Computed values

Crystal; System; Theory; Remark; Result
bare AlN(10-10); etch step HF(g) → F (on 1 Al) + H (on 1 N) (HF splitting its H-F bond, starting over Al and N), 0.93 nm² cell; RPBE//r2SCAN+rVV10; not checked against measurements; energy change on forming the product from the separated reactants -3.15 eV
the reaction cyclo[CCCCCH(O)CH]* → CCHCH(O)CCC* on Mo(110); -; optB88-vdW//rev-vdW-DF2; not checked against measurements; reaction energy at infinite separation of the adsorbed species -0.86 eV
CH2CH* → CH2* + CH* on N/Ti-terminated TiN(100); -; optB88-vdW//rev-vdW-DF2; not checked against measurements; reaction energy at infinite separation of the adsorbed species 1.79 eV
the reaction CH3CCHC(CH2)O* → CH3CCHCCH2* + O* on Si-terminated NiSi2(111); -; rev-vdW-DF2; not checked against measurements; reaction energy at infinite separation of the adsorbed species 0.13 eV
amorphous SnO2; reaction Sn-O + HF → Sn-F + H-O of one molecule with one Sn-O bond, at one 2.05 Å bond picked as typical, with the attacked Sn bonded to 6 O, and the leaving O to 3 Sn at angles of 102° and 130° to the bond; PBE0-D3(BJ) on r2SCAN+rVV10 geometries; "the same calculation in r2SCAN+rVV10 missed its lab check on reaction energies; a learned potential made the glass; other bonds change too; the search is unsure in glasses with a metal; the molecule falls apart with no barrier; the attacked bond doesn't fully break"; product-state energy with the free molecule plus empty glass as the zero of energy (negative = more stable) 0.31 eV
the reaction SiH4* → SiH3* + H* on Si-terminated NbSi2(10-12); -; RPBE//rev-vdW-DF2; not checked against measurements; reaction energy at infinite separation of the adsorbed species -0.50 eV
dissociation of Mo((CH3)3CNH)(NH3)* into Mo(NH3)* and (CH3)3CNH* on Mo/N-terminated β-Mo2N(001); -; optB88-vdW//rev-vdW-DF2; this method puts whole depositions too far uphill; reaction energy at infinite separation of the adsorbed species 0.34 eV
amorphous SiOC (9 at.% C, no H, modeled as Si42C10O64); reaction Si-O + HCl → Si-Cl + H-O of one molecule with one Si-O bond, min. found across such bonds; rev-vdW-DF2 on r2SCAN+rVV10 geometries; "the same calculation in r2SCAN+rVV10 missed its lab check on reaction energies; the glass is a bond-switching model"; product-state energy with the free molecule plus empty glass as the zero of energy (negative = more stable) -0.71 eV
side-chain bond scission in cyclo[C(C(CH3)2)CHCHC(CH3)CHCH]* to form cyclo[C(C(CH2)(CH3))CHCHC(CH3)CHCH]* and H* on Ru(0001); -; r2SCAN+rVV10//rev-vdW-DF2; not checked against measurements; reaction energy at infinite separation of the adsorbed species -0.57 eV
dried amorphous SiO2, with strained, exposed Si and 1.4 free OH per nm²; "reaction BuSH → SBu* + H* (by S-H scission, opening one of the surface's Si-O bonds; BuSH = butanethiol), 1.45 nm² cell"; ωB97M-V//r2SCAN+rVV10 with a CCSD(T) cluster correction; "not checked against measurements; one patch of a glass that a learned potential made; the slab has a lower form"; energy change of reaction from isolated reactants to adsorbed products -1.96 eV
otherwise H-passivated Si(001)-2×1 surface; "reaction GeH2(g) → GeH2* (addition to dangling bonds; the Ge atom bridges the two sites) at the two atoms of one dimer (bare Si and bare Si), surface supercell of 2.36 nm²"; HSE06-D3(BJ)//r2SCAN+rVV10 with a CCSD(T) cluster correction; not checked against measurements; E(product) − E(separated reactants) -2.99 eV
amorphous phase of Y2Si2O7; reaction Y-O + H2O → Y-OH + H-O of one molecule with one Y-O bond, for one 2.32 Å bond chosen for a low-energy transition state, attacked Y bonded to 8 O, leaving O bonded to 1 Si and 2 Y at 100° and 163° to that bond; rev-vdW-DF2 on r2SCAN+rVV10 geometries; "the same calculation in r2SCAN+rVV10 missed its lab check on reaction energies; a learned potential made the glass; other bonds change too; the search is unsure in glasses with a metal; the attacked bond doesn't fully break"; product-state energy with the free molecule plus empty glass as the zero of energy (negative = more stable) -1.20 eV
the reaction SiH4* → SiH3* + H* on Si-terminated C49-TiSi2(021) (axes a < c < b); -; r2SCAN+rVV10//rev-vdW-DF2; not checked against measurements; reaction energy at infinite separation of the adsorbed species -1.35 eV
bare W(110); reaction benzotriazole → C6H5N3* (with its ring open), 1.13 nm² cell; RPBE//r2SCAN+rVV10; not checked against measurements; energy change of reaction from isolated reactants to adsorbed products -2.31 eV
H-transfer step from adsorbed CH2NH2 to the Cu(111) surface, CH2NH2* → CHNH2* + H*; -; optB88-vdW//rev-vdW-DF2; not checked against measurements; reaction energy at infinite separation of the adsorbed species 0.54 eV
Nb(110) with a terrace Br coverage of 3.3 nm⁻²; etch step *NbBr4 + *Br → NbBr5(g) (the Nb is an adatom, and takes Br from the terrace), cell area 1.23 nm²; RPBE//r2SCAN+rVV10; not checked against measurements; reaction energy with the separated products as the final state 4.24 eV
hydrogenated amorphous silicon carbonitride (SiCN:H) with 39% H (modelled as Si36N22C28H54); reaction Si-C + H2S → Si-SH + H-C of one molecule with one Si-C bond, at one 1.84 Å bond picked as typical, with the attacked Si bonded to 2 N and 2 C, and the leaving C to 2 H and 2 Si at angles of 106°, 113° and 114° to the bond; rev-vdW-DF2 on r2SCAN+rVV10 geometries; "the same calculation in r2SCAN+rVV10 missed its lab check on reaction energies; the glass is a bond-switching model"; product-state energy with the free molecule plus empty glass as the zero of energy (negative = more stable) 0.78 eV
reaction W(N(CH3)2)* → W* + N(CH3)2* on Si-terminated tetragonal WSi2(112); -; rev-vdW-DF2; this method puts whole depositions too far uphill; reaction energy at infinite separation of the adsorbed species 0.63 eV
the reaction N2O* → N2* + O* on Ni(111); -; rev-vdW-DF2; not checked against measurements; reaction energy at infinite separation of the adsorbed species -2.68 eV
SiCl3N(CH3)2* → N(CH3)2* + SiCl3* on Si-terminated PtSi(011) (b < a < c); -; rev-vdW-DF2; not checked against measurements; reaction energy at infinite separation of the adsorbed species -1.03 eV
a-Si:H supercell of composition H12Si108 (hydrogen atomic fraction 10%); reaction Si-Si + H2O → Si-OH + H-Si of one molecule with one Si-Si bond, min. found across such bonds; rev-vdW-DF2 on r2SCAN+rVV10 geometries; "the same calculation in r2SCAN+rVV10 missed its lab check on reaction energies; a learned potential made the glass; some cells of the glass have a lower form; includes a settling of the glass itself"; product-state energy with the free molecule plus empty glass as the zero of energy (negative = more stable) -1.71 eV
the reaction CH3CH2CH* → CH3CH2C* + H* on Rh(111); -; optB88-vdW//rev-vdW-DF2; not checked against measurements; reaction energy at infinite separation of the adsorbed species -0.74 eV
m-HfO2(-111), clean surface; etch step HBr(g) → Br (on 1 Hf) + H (on 1 O) (HBr splitting its H-Br bond, starting over Hf and O), cell area 1.31 nm²; HSE06-D3(BJ)//r2SCAN+rVV10; not checked against measurements; energy of the product relative to the separated reactants -2.35 eV
reaction Ir(Me-amd)(CO)2* + H* → Ir(CO)2* + HMe-amd* on Ir(111); HMe-amd: N,N'-dimethylacetamidine, Me-amd: N,N'-dimethylacetamidinate; optB88-vdW//rev-vdW-DF2; this method puts whole depositions too far uphill; reaction energy at infinite separation of the adsorbed species 0.05 eV
OCCHCO* fragmentation step giving CHCO* + CO* on an Co(0001) slab; -; rev-vdW-DF2; not checked against measurements; reaction energy at infinite separation of the adsorbed species -0.78 eV
borophosphosilicate glass with three B and two P to 14 Si (modelled as Si28B6P4O75); reaction B-O + H2O → B-OH + H-O of one molecule with one B-O bond, at one 1.36 Å bond picked for a low product, with the attacked B bonded to 3 O, and the leaving O to 1 B and 1 Si at an angle of 149° to the bond; r2SCAN+rVV10; "this method missed its lab check on reaction energies; the glass is a bond-switching model; other bonds change too"; product-state energy with the free molecule plus empty glass as the zero of energy (negative = more stable) -0.92 eV
surface dissociation step SiH2Cl* + * → SiH2* + Cl* on Co/Si-terminated CoSi2(110); -; rev-vdW-DF2; not checked against measurements; reaction energy at infinite separation of the adsorbed species 0.01 eV
reaction Ru(chd)(CO)2* → Ru(chd)(CO)* + CO* on Al-terminated RuAl(100); chd: 1,3-cyclohexadiene; optB88-vdW//rev-vdW-DF2; this method puts whole depositions too far uphill; reaction energy at infinite separation of the adsorbed species 0.48 eV
cleavage of fluorine from surface-bound MoF4, with MoF3 and F both staying adsorbed, on Mo5Si3(110) terminated by silicon; -; r2SCAN+rVV10//rev-vdW-DF2; this method puts whole depositions too far uphill; reaction energy at infinite separation of the adsorbed species -0.93 eV
dissociation of adsorbed SiF2CH3 into adsorbed CH3 and adsorbed SiF2 on the Ru/Si-terminated (110) surface of CsCl-type RuSi; -; rev-vdW-DF2; not checked against measurements; reaction energy at infinite separation of the adsorbed species 0.53 eV
β-Si3N4(0001) surface terminated with 6.0 OH nm⁻² and 6.0 NH nm⁻²; reaction Ru(cymene)(chd) → Ru(cymene)* + chd (Ru(cymene)(chd) = (1,3-cyclohexadiene)(p-cymene)ruthenium), supercell area of 1.50 nm²; r2SCAN+rVV10; "not checked against measurements; the slab has a lower form"; ΔE_rxn (separated reactants → separated products) 2.63 eV
amorphous phase of MgSiO3; reaction Mg-O + H2O → Mg-OH + H-O of one molecule with one Mg-O bond, one typical site with d(Mg–O) = 1.99 Å, CN(attacked Mg) = 5 O, CN(leaving O) = 1 Si + 2 Mg, angles at O = 121° and 145° to this bond; r2SCAN on r2SCAN+rVV10 geometries; "the same calculation in r2SCAN+rVV10 missed its lab check on reaction energies; a learned potential made the glass; other bonds change too; the search is unsure in glasses with a metal; the attacked bond doesn't fully break; the product is barely a minimum"; product-state energy with the free molecule plus empty glass as the zero of energy (negative = more stable) 0.67 eV